Simulation summary

[r2SCAN meta-GGA] ordered Cd0.5Zn0.5O (P3m1, trigonal): density = 6.26 g/cm³, energy above competing phases = 92 meV/atom, cohesive energy = 3.41 eV/atom
[HSE06 hybrid DFT] BaAl4O7 (Pnma, orthorhombic): calculated band gap = 6.03 eV
[r2SCAN meta-GGA] RbNi18Al12Te2 (P4/mmm, tetragonal): volume = 13.5 Å³/atom
[DFT-LDA] Ni5Zn8 (I-43m, cubic): volume = 11.7 Å³/atom
[PBEsol against the same mixture relaxed again] Ti2TaMo3Ru (Pnma, orthorhombic), compare: mixture: energy in PBEsol above the mixture of its competing phases = 45 meV per atom
[r2SCAN+U] Ba7NiFe8As16O44 (Pm, monoclinic): volume = 16.1 Å³/atom
[r2SCAN+rVV10] Y2CdSe4 (201) surface (Pnma, orthorhombic) (remark: may be polar): surface energy = 0.78 J/m2
[r2SCAN+U] CaMnTeO6 (P312): energy of formation = -2.05 eV/atom